Compound, Case, Functional, Remark, ¹¹⁵In C_Q [MHz]
InGaZnO₄ in the amorphous state, "In atom (bonded to 6 O; 3.28 Å from the defect) at interstitial H (charge -1; as a hydroxyl; nearest metals Ga at 2.5 Å, Ga at 2.5 Å, Zn at 2.6 Å, Zn at 3.0 Å and In at 3.3 Å)", LAK on r2SCAN geometries, "such values missed their lab check, which had only other elements; a learned potential made the glass; it may ionize in a larger cell; metals trap two of the electrons, and in HSE06 such forms are almost never as stable as charge +1; includes a lasting rearrangement of the glass", -206